First-principles data

4H-silicon carbide, Ta_{Si} center, Si_k site, net magnetic moment 0 μB when the charge is +1 and 1 μB when it is 0 by HSE06 (remark: from an extrapolated curve; such barriers missed their lab check, and real ones can be far lower) => classical capture barrier from the configuration-coordinate curves (electron capture at charge +1) 0.08 eV
monoclinic hafnium oxide (P21/c), N_{i} center, spin state with total moment 0 μB for defect charge -1 and 1 μB for defect charge -2 by HISS (remark: a lower electronic state was found; one charge is never the lowest (negative U); the carrier changes its orbital on the way; one vibration describes it poorly; from an extrapolated curve; such barriers missed their lab check, and real ones can be far lower) => classical capture barrier from the configuration-coordinate curves (electron capture at charge -1) 0.48 eV, Marcus capture barrier (electron capture at charge -1) 0.34 eV
germanium, Ti_{Ge} center, spin state with total moment 0 μB for defect charge 0 and 1 μB for defect charge -1 by r2SCAN (remark: such barriers missed their lab check, and real ones can be far lower) => classical capture barrier from the configuration-coordinate curves (electron capture at charge 0) 0.03 eV, Marcus capture barrier (electron capture at charge 0) 0.03 eV, classical capture barrier from the configuration-coordinate curves (hole capture at charge -1) 1.05 eV, Marcus capture barrier (hole capture at charge -1) 1.06 eV
beta-silicon nitride, V_{N}-V_{Si} associate, N site in a shell of 3 Si, mean radius 1.73 Å, charge states +2 and +1 with net moments of 3 μB and 2 μB respectively by HSE06 (remark: the same atoms are lower as another defect; the spin is unsure; a real capture probably passes through an excited state; such barriers missed their lab check, and real ones can be far lower) => classical capture barrier from the configuration-coordinate curves (hole capture at charge +1) 0.05 eV, Marcus capture barrier (hole capture at charge +1) 0.04 eV
wurtzite AlN (P63mc), Cd on Al's site, net spin 1 μB at charge 0 and 0 μB at charge -1 by DD-r²SCAN (remark: from an extrapolated curve; such barriers missed their lab check, and real ones can be far lower) => classical capture barrier from the configuration-coordinate curves (hole capture at charge -1) 0.37 eV
ordered Hf0.5Zr0.5O2 (Pc), Mn_{Hf} center, spin state with total moment 4 μB for defect charge -1 and 5 μB for defect charge -2 by r2SCAN (remark: from an extrapolated curve; such barriers missed their lab check, and real ones can be far lower) => classical capture barrier from the configuration-coordinate curves (electron capture at charge -1) 0.14 eV
InGaZnO4 (P2/m), Sn on Ga's site next to interstitial H, with its cations ordered, net spin 1 μB at charge +1 and 0 μB at charge 0, in a metastable form at charge +1 by DD-r²SCAN (remark: one charge is never the lowest (negative U); the pair isn't bound at some charges; one vibration describes it poorly; such barriers missed their lab check, and real ones can be far lower) => classical capture barrier from the configuration-coordinate curves (electron capture at charge +1) 0.03 eV, Marcus capture barrier (electron capture at charge +1) 0.08 eV, classical capture barrier from the configuration-coordinate curves (hole capture at charge 0) 0.13 eV, Marcus capture barrier (hole capture at charge 0) 0.01 eV
monoclinic gallium oxide, Te_{O} center, O site in a shell of 3 Ga, mean radius 1.91 Å, charge states +2 and +1 with net moments of 0 μB and 1 μB respectively by r2SCAN (remark: a lower electronic state was found; one charge is never the lowest (negative U); the host also self-traps holes; such barriers missed their lab check, and real ones can be far lower) => classical capture barrier from the configuration-coordinate curves (hole capture at charge +1) 0.00 eV
α-quartz silica, As_{O} center, spin state with total moment 0 μB for defect charge +1 and 1 μB for defect charge 0 by HSE06 (remark: the spin is unsure; a lower state was found; from an extrapolated curve; such barriers missed their lab check, and real ones can be far lower) => classical capture barrier from the configuration-coordinate curves (electron capture at charge +1) 2.43 eV
silicon, Zr_{i} center, spin state with total moment 2 μB for defect charge +2 and 3 μB for defect charge +1 by DD-r²SCAN (remark: the spin is unsure; from an extrapolated curve; such barriers missed their lab check, and real ones can be far lower) => classical capture barrier from the configuration-coordinate curves (hole capture at charge +1) 0.07 eV
wurtzite GaN (P63mc), interstitial Rh, net spin 2 μB at charge +1 and 1 μB at charge 0 by HISS (remark: one vibration describes it poorly; from an extrapolated curve; such barriers missed their lab check, and real ones can be far lower) => classical capture barrier from the configuration-coordinate curves (hole capture at charge 0) 2.13 eV
sapphire (alumina), Ir_{i} center, spin magnetic moments of 0 and 1 μB in charge states +3 and +2, respectively, metastable in charge state +2 by HSE06 (remark: the same atoms are lower as another defect; the carrier changes its orbital on the way; from an extrapolated curve; such barriers missed their lab check, and real ones can be far lower) => classical capture barrier from the configuration-coordinate curves (electron capture at charge +3) 0.42 eV
gallium phosphide, Ru_{Ga} center, spin state with total moment 1 μB for defect charge 0 and 2 μB for defect charge -1 by HSE06 (remark: the spin is unsure; from an extrapolated curve; such barriers missed their lab check, and real ones can be far lower) => classical capture barrier from the configuration-coordinate curves (electron capture at charge 0) 0.63 eV, classical capture barrier from the configuration-coordinate curves (hole capture at charge -1) 1.91 eV
zinc blende Si0.5Ge0.5, Fe_{i} center, ordered alloy, total magnetic moment 3 μB for q = +1 and 2 μB for q = 0 by DD-r²SCAN (remark: from an extrapolated curve; such barriers missed their lab check, and real ones can be far lower) => classical capture barrier from the configuration-coordinate curves (electron capture at charge +1) 0.71 eV, classical capture barrier from the configuration-coordinate curves (hole capture at charge 0) 0.28 eV
monoclinic zirconia, Hg_{Zr} center, spin magnetic moments of 1 and 0 μB in charge states +1 and 0, respectively, metastable in charge state +1 by HISS (remark: the host also self-traps holes; such barriers missed their lab check, and real ones can be far lower) => classical capture barrier from the configuration-coordinate curves (hole capture at charge 0) 0.04 eV, Marcus capture barrier (hole capture at charge 0) 0.02 eV
cubic diamond (carbon), Ge_{C}-V_{C} associate, spin state with total moment 1 μB for defect charge +1 and 2 μB for defect charge 0 by DD-r²SCAN (remark: from an extrapolated curve; such barriers missed their lab check, and real ones can be far lower) => classical capture barrier from the configuration-coordinate curves (hole capture at charge 0) 0.59 eV
rutile titanium dioxide (P42/mnm), Ag_{Ti} center, spin magnetic moments of 0 and 1 μB in charge states -1 and -2, respectively, metastable in charge state -2 by r2SCAN (remark: the spin is unsure; a lower electronic state was found; depends on the cell's size; the host also self-traps holes; such barriers missed their lab check, and real ones can be far lower) => classical capture barrier from the configuration-coordinate curves (hole capture at charge -2) 0.00 eV, Marcus capture barrier (hole capture at charge -2) 0.01 eV
gallium arsenide, Mn_{Ga} center, spin state with total moment 4 μB for defect charge 0 and 5 μB for defect charge -1 by r2SCAN (remark: depends on the cell's size; from an extrapolated curve; such barriers missed their lab check, and real ones can be far lower) => classical capture barrier from the configuration-coordinate curves (hole capture at charge -1) 0.08 eV